formula, system, method, remark, segregation energy from the film's middle (negative if favorable) [eV per Sn]
a free-standing (100) film of 6 cation layers cut from polar orthorhombic (Pca21) ZrO2, "polar axis c, 1×2 cell, bare, doped with 1 Sn for Zr per 51 Å² cell, dopants in the outermost cation layer", r2SCAN+rVV10, this method missed its lab check; the doped film is only metastable; the doped film is only metastable with the dopants in the middle, -0.297